Simulation summary

Within r2SCAN-D4//ωB97X-D3(BJ), gaseous MoCpCl(CO)2 (name: dicarbonylchloro(cyclopentadienyl)molybdenum) (remark: not checked against measurements; a ground state's spin is unsure) is found to have a vertical ionization energy of 7.38 eV, an adiabatic ionization energy of 7.16 eV, a vertical electron affinity of 1.90 eV and an adiabatic electron affinity of 2.26 eV. gaseous Mo(OAc)3 (name: tris(acetato)molybdenum) was studied in r2SCAN-D4//ωB97X-D3(BJ) (remark: not checked against measurements), where its vertical ionization energy equals 7.77 eV, its adiabatic ionization energy equals 6.96 eV, its adiabatic electron affinity equals 0.59 eV and its anion vertical detachment energy equals 2.83 eV. Within PBE0-D3(BJ)//ωB97X-D3(BJ), gaseous Li(Me-amd) (name: (N,N'-dimethylacetamidinato)lithium) (remark: not checked against measurements) is found to have a vertical ionization energy of 6.66 eV and an adiabatic ionization energy of 6.42 eV. Within ωB97M-V//ωB97X-D3(BJ), gaseous SnF4 (name: tin tetrafluoride) (remark: not checked against measurements) is found to have a vertical ionization energy of 15.33 eV, an adiabatic ionization energy of 14.02 eV, a vertical electron affinity of 1.47 eV, an adiabatic electron affinity of 2.48 eV and an anion vertical detachment energy of 3.99 eV. Within ωB97M-V//ωB97X-D3(BJ), gaseous BiF3 (name: bismuth trifluoride) (remark: not checked against measurements) is found to have a vertical ionization energy of 12.65 eV, an adiabatic ionization energy of 12.48 eV, a vertical electron affinity of 0.70 eV, an adiabatic electron affinity of 1.56 eV and an anion vertical detachment energy of 3.42 eV. Within B2GP-PLYP-D3(BJ)//ωB97X-D3(BJ), gaseous GaHF (name: fluorohydridogallium) (remark: not checked against measurements) is found to have a vertical ionization energy of 9.04 eV, an adiabatic ionization energy of 7.90 eV, a vertical electron affinity of 1.26 eV, an adiabatic electron affinity of 1.64 eV and an anion vertical detachment energy of 1.91 eV. gaseous MnBr2 (name: manganese dibromide) was studied in B2GP-PLYP-D3(BJ)//ωB97X-D3(BJ) (remark: not checked against measurements), where its vertical ionization energy equals 10.24 eV and its adiabatic ionization energy equals 10.32 eV. gaseous HMe-amd (name: N,N'-dimethylacetamidine) was studied in CCSD(T)//ωB97X-D3(BJ), where its vertical ionization energy equals 8.36 eV and its adiabatic ionization energy equals 7.96 eV.